DFT results

r²SCAN run on Y4ScAl2 in No. 166 finished: magnitude of the Al quadrupole coupling constant = 0.196 MHz, frequency of the uppermost Al NQR line = 0.059 MHz
r2SCAN+rVV10 run on XeNO3F in No. 14 finished: magnitude of the N quadrupole coupling constant = 0.879 MHz, frequency of the uppermost N NQR line = 0.677 MHz, V_zz(F) = 24.0 ×10²¹ V/m², F quadrupolar asymmetry parameter η_Q = 0.01
r2SCAN+rVV10 run on Rb2TcI4Br2 in No. 139 finished: magnitude of the Tc quadrupole coupling constant = 8.22 MHz, frequency of the uppermost Tc NQR line = 1.37 MHz, V_zz(I) = 47.9 ×10²¹ V/m², I quadrupolar asymmetry parameter η_Q = 0.07, magnitude of the I quadrupole coupling constant = 796 MHz, frequency of the uppermost I NQR line = 239 MHz
r2SCAN+rVV10 run on Mg3BiSb in No. 2 finished: magnitude of the Sb quadrupole coupling constant = 46.2 MHz, frequency of the uppermost Sb NQR line = 13.5 MHz